Computed values

1. H-terminated Si(110), band of the bend of GeH bonded to three Si (2 modes per cell) at the reacting site before the step H* + H* → H2(g) (at two bonded surface atoms (Si-H and Ge-H)), 1.3 nm² cell: r2SCAN+rVV10 intensity-weighted centroid of the harmonic frequencies 581 cm-1, vibrational wavenumber in the harmonic approximation with hydrogen exchanged for deuterium 417 cm-1
2. AlN(10-10) passivated with one NH2 group on every outermost Al and one H atom on every outermost N, band of the C-H stretch of CH3 bonded to N (the 3rd highest in wavenumber of 3 such; one mode per cell) at the reacting site after the step N-H* + Hf(NMe2)4 → N-Hf(NMe2)3* + HNMe2, 0.9 nm² cell: DFT (PBEsol) (remark: the product may have lower forms) harmonic frequency 2843 cm-1
3. gaseous LuH2⁺, singlet, cation of: lutetium dihydride: ωB97X-D3(BJ) harmonic vibrational frequency of mode 1 of 3 (ascending order) 589 cm-1, harmonic vibrational frequency of mode 2 of 3 (ascending order) 1723 cm-1, harmonic vibrational frequency of mode 3 of 3 (ascending order) 1751 cm-1
4. β-Si3N4 (P63/m), titanium incorporated on the silicon sublattice adjacent to hydrogen at an interstitial site (Ti_{Si}–H_{i}), charge 0, Cs symmetry, local vibrational mode: the highest of 3, mainly a stretch of N-H: PBEsol at r2SCAN's lattice harmonic vibrational frequency 3201 cm-1
5. a-SiO2 with 4.1 surface OH sites per nm², band of the Si-O stretch of OH bonded to Si (mixed with the bend of OH bonded to Si; motion of the slab's own bonds; one mode per cell) at the reacting site after the step O-H* + SiH2I2 → O-SiH2I* + HI, 1.5 nm² cell: r2SCAN+rVV10 (remark: such values missed their lab check in r2SCAN+rVV10; one small patch, and a learned potential made the glass; the product may have lower forms) harmonic frequency 908 cm-1
6. InGaZnO4 (P2/m), lithium incorporated on the zinc sublattice adjacent to nitrogen incorporated on the oxygen sublattice (LiZn–NO), Ga and Zn ordered in rows, charge +3, C1 symmetry, local vibrational mode: the 3rd highest of 3 found about its light atoms, mainly a stretch of O-Li: HSE06 at r2SCAN's lattice (remark: its lab check passed, but had no case like this; further local modes may be missing; may lie within the host's longitudinal optical band) harmonic vibrational frequency 749 cm-1
7. gaseous AlF2Br, name: bromodifluoroaluminium: ωB97X-D3(BJ) harmonic vibrational frequency of mode 1 of 6 (ascending order) 161 cm-1, harmonic vibrational frequency of mode 2 of 6 (ascending order) 212 cm-1, harmonic vibrational frequency of mode 3 of 6 (ascending order) 255 cm-1, harmonic vibrational frequency of mode 4 of 6 (ascending order) 422 cm-1, harmonic vibrational frequency of mode 5 of 6 (ascending order) 816 cm-1, harmonic vibrational frequency of mode 6 of 6 (ascending order) 945 cm-1
8. 4H-SiC (P63mc), C on Si's site next to F on C's site, 4H polytype, charge +3, Cs symmetry, local vibrational mode: the highest of 2: PBEsol at r2SCAN's lattice harmonic vibrational frequency 1037 cm-1
9. gaseous TiFCl2⁻, triplet, anion of: dichlorofluorotitanium: ωB97X-D3(BJ) harmonic vibrational frequency of mode 1 of 6 (ascending order) 88 cm-1, harmonic vibrational frequency of mode 2 of 6 (ascending order) 99 cm-1, harmonic vibrational frequency of mode 3 of 6 (ascending order) 113 cm-1, harmonic vibrational frequency of mode 4 of 6 (ascending order) 308 cm-1, harmonic vibrational frequency of mode 5 of 6 (ascending order) 345 cm-1, harmonic vibrational frequency of mode 6 of 6 (ascending order) 603 cm-1
10. bixbyite In2O3 (Ia-3), Al on In's site next to C on O's site, charge +4, C1 symmetry, local vibrational mode: the 3rd highest of 7 found about its light atoms: PBEsol at r2SCAN's lattice (remark: its lab check passed, but had no case like this; further local modes may be missing) harmonic vibrational frequency 792 cm-1
11. zircon-type HfSiO4, nitrogen incorporated on the oxygen sublattice adjacent to hydrogen at an interstitial site (N_{O}–H_{i}), charge 0, C1 symmetry, local vibrational mode: the highest of 3, mainly a stretch of N-H: PBEsol at r2SCAN's lattice harmonic vibrational frequency 3210 cm-1
12. H-terminated Si0.5Ge0.5(100)-(2×1) (one H per dimer atom), gain peak (mostly the Ge-H stretch of GeH bonded to Ge and two Si) in the infrared difference spectrum (after less before, reacting groups only, field normal to the surface, 20 cm-1 line width) of the step Si-H* + MoO2Cl2 → Si-MoO2Cl* + HCl, 1.2 nm² cell: r2SCAN+rVV10 (remark: one random arrangement of the alloy; the product may have lower forms) harmonic frequency 2094 cm-1
13. clean monoclinic HfO2(-111) surface, band of the rock of CH3 bonded to Si (the highest in wavenumber of 3 such; 3 modes per cell) at the reacting site after the step SiMe3(NMe2) → SiMe3* + NMe2*, 1.3 nm² cell: DFT (PBEsol) (remark: such values missed their lab check in r2SCAN+rVV10; the product may have lower forms) intensity-weighted centroid of the harmonic frequencies 819 cm-1
14. gaseous LaI2, name: lanthanum diiodide: ωB97X-D3(BJ) harmonic vibrational frequency of mode 1 of 3 (ascending order) 31 cm-1, harmonic vibrational frequency of mode 2 of 3 (ascending order) 193 cm-1, harmonic vibrational frequency of mode 3 of 3 (ascending order) 224 cm-1
15. bare Ru(0001), band of the antisymmetric C-H stretch of CH3 bonded to N (the higher in wavenumber of 2 such; 7 modes per cell) at the reacting site after the step Hf(NMe2)4 → Hf(NMe2)3* + NMe2*, 1.0 nm² cell: DFT (PBEsol) (remark: such values missed their lab check in r2SCAN+rVV10; the product may have lower forms) intensity-weighted centroid of the harmonic frequencies 2933 cm-1
16. hydroxylated α-Al2O3(0001) surface with 15.3 bridging OH groups per nm², band of the bend of OH bonded to two Al (the higher in wavenumber of 2 such; one mode per cell) at the reacting site before the step O-H* + SiH3(NSi2H6) → O-SiH3* + disilazane, 1.4 nm² cell: rev-vdW-DF2 (remark: such values missed their lab check in r2SCAN+rVV10) harmonic frequency 907 cm-1
17. zinc-blende GaAs (F-43m), Si on As's site next to Si on Ga's site, charge 0, C3v symmetry, local vibrational mode: the highest of 4, shared by the defect's Si and Si: DFT (r2SCAN) harmonic vibrational frequency 454 cm-1, harmonic wavenumber for a supercell of 64 lattice sites with single-k-point sampling 458 cm-1, ω_harm (both defect Si atoms as ³⁰Si instead of ²⁸Si) 439 cm-1
18. OH/H-terminated Ge(100)-(2×1) (one of each per dimer, all OH on the same side of the dimer row), band of the antisymmetric Mo-O stretch of O bonded to Mo (mixed with the bend of OH bonded to Ge; one mode per cell) at the reacting site after the step O-H* + MoO2Cl2 → O-MoO2Cl* + HCl, 1.3 nm² cell: DFT (PBEsol) (remark: the product may have lower forms) harmonic frequency 931 cm-1
19. gaseous Sb(OH)⁺, doublet, cation of: hydroxoantimony: ωB97X-D3(BJ) harmonic vibrational frequency of mode 1 of 3 (ascending order) 719 cm-1, harmonic vibrational frequency of mode 2 of 3 (ascending order) 788 cm-1, harmonic vibrational frequency of mode 3 of 3 (ascending order) 3784 cm-1
20. gaseous ZrH2Cl⁻, triplet, anion of: chlorodihydridozirconium: ωB97X-D3(BJ) (remark: a ground state's spin is unsure) harmonic vibrational frequency of mode 1 of 6 (ascending order) 133 cm-1, harmonic vibrational frequency of mode 2 of 6 (ascending order) 227 cm-1, harmonic vibrational frequency of mode 3 of 6 (ascending order) 307 cm-1, harmonic vibrational frequency of mode 4 of 6 (ascending order) 485 cm-1, harmonic vibrational frequency of mode 5 of 6 (ascending order) 1305 cm-1, harmonic vibrational frequency of mode 6 of 6 (ascending order) 1416 cm-1